PBEsol gives a (001) SrZrO₃/BaZrO₃ perovskite SL (m = 1, n = 1 alternating cation planes, zero-stress cell, space group P21/m, pseudocubic axes with a ≤ b, one domain, 0 K, fixed strain) (remark: not checked against measurements) an avg. static dielectric constant κ of 44.1, an out-of-plane static relative permittivity of 45.1, a static dielectric constant ε0 in the a direction of 43.1, an εb(0) of 44.1 and a c-axis static κ of 45.1.
ωB97M-V//ωB97X-D3(BJ) predicts that the exchange reaction SnCl₂(g) + SiH₂I₂(g) → SnClI(g) + SiH₂ClI(g) has a transmission coefficient κ (Eckart tunneling, highest TS, 100 °C) of 1, a transmission coefficient κ (Eckart tunneling, highest TS, 200 °C) of 1, a transmission coefficient κ (Eckart tunneling, highest TS, 300 °C) of 1 and a transmission coefficient κ (Eckart tunneling, highest TS, 400 °C) of 1.
rev-vdW-DF2 predicts that the reaction Rh(CH2CHCHCH2)(Cp)* + H* → Rh(CH2CHCHCH2)* + CpH* on Rh(100) (remark: the saddle is only one stage's, and another may be higher; DFT didn't follow the whole path) has a length of the breaking Rh-C bond in the transition state of 2.05 Å, a C-H bond length in the transition state (forming bond) of 1.48 Å, an abs(ν_imag) at the TS, rigid slab of 920 cm⁻¹, a Bader charge on the adsorbate in the transition state (net) of -0.18 e and a zero-point energy correction to the forward activation energy of 0.07 eV.
LDA predicts that planar-constrained hexagonal h-AlN with 33.3% of the cations replaced by Y (in-plane lattice fixed to that of wurtzite (0001) at +3% biaxial strain, one Al₃₂Y₁₆N₄₈ special quasirandom structure) (remark: not checked against measurements) has a relative energy (wurtzite film = 0) of 158.8 meV per formula unit.
r²SCAN+rVV10//rev-vdW-DF2 gives SiH₃CH₃_ad → CH₃_ad + SiH₃_ad on F-precovered NbSi₂(10-12) (Si-term., 16.3 F_ad/nm²) (supercell area of 1.53 nm²) (remark: the same calculation in rev-vdW-DF2 missed its lab check on clean surfaces' barriers; the surface itself rearranges; the layer rearranges into a higher form than its reference, and a lower one may exist; the layer has a lower arrangement that the search missed; may include a further rebuilding of the surface; a lower path, on which other bonds change too, may exist) a reverse activation barrier from the separately adsorbed products of 4.37 eV.
r²SCAN ΔSCF on HSE06 geometries predicts that an O atom (bonded to 3 Si at 1.72 to 1.84 Å; 4.8 Å from the defect's centre; 5.9 Å into the amorphous SiO2 from the other interface) at an O vacancy (charge +2; 4.6 Å into the amorphous SiO2 from the interface) in a stack of SiO₂/4H-SiC(1-100) stack (remark: atoms' shifts narrowly missed their lab check; one small model of the interface; atoms move off their sites; not converged with the cell's size) has a ΔEB(O 1s) referenced to the average line position inside the a-SiO₂ layer without the defect of 2.96 eV.
r2SCAN predicts that Au diffusing by the vacancy mechanism in TiSi (titanium monosilicide) in Pnma (replacing silicon, paired with a silicon vacancy, with b < c < a) (remark: not checked against measurements; activation energies built on it missed their lab check) has a diffusion barrier along [100] of 3.13 eV, an upper limit on the migration energy for diffusion in all three dimensions of 3.26 eV and an E_saddle,max (solute hops) − E_min (solute–vacancy pair) of 2.63 eV.
HSE06 gives a substitutional Ir impurity at the Bi site in Aurivillius-phase SrBi₂Ta₂O₉ in Cmc2₁, No. 36 a spectral width of the emission at T = 300 K (e⁻ capture, initial q = +1) of 0.62 eV.
binary-encounter-Bethe (BEB) theory on G0W0 levels//ωB97X-D3(BJ) gives gaseous Co(allyl)(CO)3 (name: (allyl)tricarbonylcobalt) (remark: not checked against measurements) a Maxwellian-averaged ionization rate coefficient at an electron temperature of 2 eV of 6e-16 m³/s, a Maxwellian-averaged ionization rate coefficient at an electron temperature of 3 eV of 4e-15 m³/s, a Maxwellian-averaged ionization rate coefficient at an electron temperature of 5 eV of 2.4e-14 m³/s and a Maxwellian-averaged ionization rate coefficient at an electron temperature of 10 eV of 1.3e-13 m³/s.
HSE06//r²SCAN+rVV10 gives the reaction HF(g) → F(surface) + 1/2 H2(g) on initially bare 4H-SiC(11-20), after adsorbing 14.9 F per nm² (1.07 nm² cell) (remark: r2SCAN+rVV10 missed its lab check on metals; a rebuilt layer, which a real surface needn't reach) an integral reaction energy at this coverage, averaged from zero coverage of -1.37 eV.
B3LYP-D4/C-PCM predicts that the 1st TS for Ge-Si cleavage with OH⁻(aq) as the etching species and the GeH₂(SiH₃)-SiH₃ cluster standing in for SiGe (1 further explicit water, etchant at 1 mol/L, direct path with no adduct; at this point: Ge-O forms and Ge-Si breaks) has a distance between the central Ge and the leaving Si of 2.905 Å, a magnitude of the imaginary vibrational frequency of 81 cm⁻¹, a length of the forming Ge–O bond of 1.968 Å and an attack angle relative to the bond to the leaving group of 174 deg.
PBE0-D3(BJ)//ωB97X-D3(BJ) predicts that the gas-phase reaction NiCl₂ + CH₃SH → Ni(CH₃S)Cl + HCl (remark: the same calculation in ωB97M-V missed its lab check on transition metals' reaction enthalpies) has a H(products) − H(reactants) at 298 K of 27.8 kJ mol⁻¹.
r²SCAN on r²SCAN+rVV10 geometries gives an O atom (bonded to H and O) of intact adsorbed H2O2 on (100)-oriented Si₀.₅Ge₀.₅ with a bare surface (tilted dimers, p(2×2) superstructure) (adsorbed at a surface density of 0.82 × 10¹⁴ per cm²) (remark: one random arrangement of the alloy; at best metastable, as a reacted form is lower; less sure, as electrons probably drifted into a level that the hole pulls down) a final-state partial charge on O from Bader analysis, including the charge of the core hole of -0.50 e and a ΔN_Bader of the adsorbate (core-hole state minus ground state, overestimates charge transfer) of 0.83.
r²SCAN+rVV10 gives amorphous Al₂O₃ with 9.9 S-for-O substitutions per nm² on its originally clean surface (1.11 nm² supercell) (remark: a rebuilt layer, which a real surface needn't reach; from a provisional projection; one patch of a glass that a learned potential made; the slab may be too thin) a ⟨ICOHP⟩ of intact Al–O back bonds before modification (lifted surface Al bearing 3 added S) of -4.99 eV and a bond-averaged ICOHP after modification between a lifted surface Al bound to 3 added S and the O neighbours to which it is still back-bonded of -4.69 eV.
HISS predicts that molecular O₂ at an interstitial site in a-In-Zn-O (In:Zn atomic ratio 1:5) (mean for sites next to voids, Fermi energy at the conduction band edge, with respect to gaseous O₂) (remark: a learned potential made the glass; not checked against measurements, and a related check on crystals missed; without dispersion) has a formation energy of the defect in the 0 charge state of 1.61 eV.
harmonic transition-state theory on rev-vdW-DF2 gives C₂H₆_ad → 2 CH₃_ad on Pt(111) (remark: this method missed its lab check on barriers) a log₁₀ of the forward rate constant kf (s⁻¹) at 200 °C of -11.5, a log₁₀ of the forward rate constant kf (s⁻¹) at 300 °C of -7.5, a log₁₀ of the forward rate constant kf (s⁻¹) at 400 °C of -4.7, a log10 of the site-normalized backward rate constant in s⁻¹ at unit coverages, 300 °C of -8.3 and a log10 of the reaction probability per gas-surface collision at 300 °C of -19.2.